Simulation summary

Task: estimate the GGA-PBEsol result for Te-doped polar orthorhombic HfO₂ (Pca2₁) with Te on 6.25% of cation sites (0 GPa, Hf₃₀Te₂O₆₄ quasirandom supercell, single configuration) (remark: not checked against measurements).
Answer: Hill average of the bulk modulus, K_H 212 GPa and G_VRH 108 GPa